* AlH2(CH3) adsorbate on Al/Cu-terminated η2-CuAl(001) slab (axes b < c < a): RPBE//rev-vdW-DF2 (remark: the same calculation in rev-vdW-DF2 missed its lab check) adsorption energy (negative if bound) -1.72 eV, formation energy (against Al(s), CH4(g) and H2(g)) -0.18 eV
* Mo(CO)6/aminated m-HfO2(001) (3.8 μ-NH2 and 3.8 μ-OH per nm²), undissociated, 0.95 molecules/nm²: r²SCAN+rVV10 (remark: not checked against measurements; the surface is metastable, as it has a lower form) adsorption energy (negative if bound) -0.64 eV
* AlH(CH3)2 adsorbed on the mixed aluminum/scandium-terminated (111) face of Al3Sc already covered with 8.6 CH3 species per square nanometer, periodic surface cell of 1.16 square nanometres: r²SCAN+rVV10//rev-vdW-DF2 (remark: the same calculation in rev-vdW-DF2 missed its lab check on clean surfaces) adsorption energy (negative if bound) -0.60 eV
* SiH3CH3 adsorbed on Ru/Si-terminated CsCl-type RuSi(110) precovered with 2.1 tmm per nm², 0.97 nm² cell, tmm: trimethylenemethane: rev-vdW-DF2 (remark: this method missed its lab check on clean surfaces; it may split as it lands) adsorption energy (negative if bound) -1.53 eV, change in adsorption energy from the clean surface (positive if weaker) 0.12 eV
* adsorbed MoF6 on clean InP(110), undissociated, 0.68 molecules/nm²: HSE06-D3//r²SCAN+rVV10 (remark: the same calculation in r2SCAN+rVV10 missed its lab check) adsorption energy (negative if bound) -1.07 eV
* NiCl2 adsorbed on Al/Ni-terminated NiAl(110) precovered with 12.8 Al per nm², 0.94 nm² cell: RPBE//rev-vdW-DF2 (remark: the same calculation in rev-vdW-DF2 missed its lab check on clean surfaces; it may split as it lands) adsorption energy (negative if bound) -3.81 eV, change in adsorption energy from the clean surface (positive if weaker) -1.81 eV
* atomic I adsorbed on Si-terminated MnP-type RhSi(011) (axes b < a < c) precovered with 12.6 Si per nm², periodic surface cell of 1.58 square nanometres: RPBE//rev-vdW-DF2 (remark: the same calculation in rev-vdW-DF2 missed its lab check on clean surfaces; the search may have missed a lower arrangement of the layer) adsorption energy (negative if bound) -2.09 eV, change in adsorption energy from the clean surface (positive if weaker) -0.18 eV
* AlH(CH3)Cl adsorbed on Al-terminated Ni2Al3(10-11): rev-vdW-DF2 (remark: this method missed its lab check) adsorption energy (negative if bound) -2.30 eV, formation energy (against Al(s), CH4(g), HCl(g) and H2(g)) -2.32 eV